Calculations on Li₂Mn₃O₇ [P-1] with r2SCAN+U yield a shear modulus of 57 GPa and an elastic modulus of 143 GPa.
With r2SCAN meta-GGA, we obtain for Ca₂Ni₃Si₅ [Ibam] a shear modulus of 62 GPa and an elastic modulus of 158 GPa.
With r2SCAN+rVV10, we obtain for InAlSe₃ [P6₁] a shear modulus of 18 GPa and an elastic modulus of 46 GPa.
With r2SCAN meta-GGA, we obtain for K₄MgCl₆ [R-3c] a shear modulus of 12 GPa and an elastic modulus of 29 GPa.
Calculations on Ru₄Ir₃ [R-3m] with r2SCAN meta-GGA yield a shear modulus of 213 GPa and an elastic modulus of 532 GPa.
Calculations on PrNiIn₄ [Cmcm] with r2SCAN+rVV10 yield a shear modulus of 38 GPa and an elastic modulus of 97 GPa.
With r2SCAN meta-GGA, we obtain for Zr₂Se₃ [C2/m] a shear modulus of 42 GPa and an elastic modulus of 106 GPa.
Calculations on Hf₃Zn₃N [Fd-3m] with DFT (PBEsol) yield a shear modulus of 91 GPa and an elastic modulus of 227 GPa.